DFT results

bixbyite In2O3, C(O) center, charge +3, spin 1/2, about C1 symmetry, nucleus: In with 5 O at 2.09 to 2.14 Å, 3.64 Å from the atom with the most spin
functional: PBEsol on HSE06 geometries
remark: this charge is never the stable one
quadrupolar coupling constant C_Q of ¹¹⁵In: 212 MHz
site spin magnetisation (Voronoi-cell integration): 0.006 electrons